First-principles data

Within transition-state theory on optB88-vdW//r2SCAN+rVV10 (no better than guessing on published processes), the initial uptake of (tert-butylimido)tris(dimethylamido)tantalum with no inhibitor on clean Mo(110) compared with amorphous SiO$_{2}$ with an OH density of 4.1 nm⁻² (precursor pressure of 10 Pa) (remark: r2SCAN+rVV10 missed its lab check on sticking probabilities; first steps on ideal surfaces, not a film's selectivity; one patch of a glass that a learned potential made; the slab has a lower form; this approach missed its lab check on selectivity; uptake on Mo(110) may be too high) is found to have a log10 of the ratio of the uptake rate on Mo(110) to that on SiO$_{2}$ at 150 °C of 0.0, a log10 of the ratio of the uptake rate on Mo(110) to that on SiO$_{2}$ at 250 °C of 0.0 and a log10 of the ratio of the uptake rate on Mo(110) to that on SiO$_{2}$ at 350 °C of 0.0.